First-principles data

Q: What does r2SCAN+rVV10 with HSE06 band edges give for Fm-3m Pb(110) on I4/mmm Li2CN2(101) (remark: this method failed a lab check: a barrier's change between two metals on one substrate)?
A: The electron Schottky barrier is 2.79 eV and the hole Schottky barrier is 2.13 eV.

Task: estimate the r2SCAN+rVV10 with HSE06 band edges result for the 3C-Ag(100)/orthorhombic TaVO₅(100) interface (remark: this method failed a lab check: a barrier's change between two metals on one substrate).
Answer: electron Schottky barrier 0.0159 eV and hole Schottky barrier 3.48 eV

Task: estimate the r2SCAN+rVV10 with HSE06 band edges result for the hexagonal Ho(101̄0)/monoclinic Y₂SiO₅(201̄) interface (remark: this method failed a lab check: a barrier's change between two metals on one substrate; 4f levels left out).
Answer: electron Schottky barrier 1.33 eV and hole Schottky barrier 5.23 eV

Q: What does r2SCAN+rVV10 with HSE06 band edges give for I41/amd MoB(001) on Pnna GeAsSe(001) (remark: this method failed a lab check: a barrier's change between two metals on one substrate)?
A: The electron Schottky barrier is 1.02 eV and the hole Schottky barrier is 1.26 eV.

Q: What does r2SCAN+rVV10 with HSE06 band edges give for the hexagonal C(0001)/cubic BeSe(110) interface (remark: this method failed a lab check: a barrier's change between two metals on one substrate)?
A: The electron Schottky barrier is 1.25 eV and the hole Schottky barrier is 2.08 eV.

Task: estimate the r2SCAN+rVV10 with HSE06 band edges result for P4/mmm SrNb4O6(001) on R-3m CuCrO2(1-102) (remark: this method failed a lab check: a barrier's change between two metals on one substrate).
Answer: electron Schottky barrier 1.45 eV and hole Schottky barrier 1.81 eV

Q: What does r2SCAN+rVV10 with HSE06 band edges give for Cr(110) on LiTaO3(10−10) (lithium niobate structure)?
A: The electron Schottky barrier is 0.630 eV.

Q: What does r2SCAN+rVV10 with HSE06 band edges give for Pm-3m ScPt3(100) on F-43m AlSb(100) (remark: this method failed a lab check: a barrier's change between two metals on one substrate)?
A: The electron Schottky barrier is 1.31 eV and the hole Schottky barrier is 0.245 eV.